Task: estimate the vdW-DF2 result for clean RuAl(110) with adsorbed MoOCl₄ (not dissociated, surface concentration 1.00E14 cm-2) (remark: at best metastable, as a reacted form is lower in r2SCAN+rVV10).
Answer: shortest adsorbate–surface Mo–Al distance 2.71 Å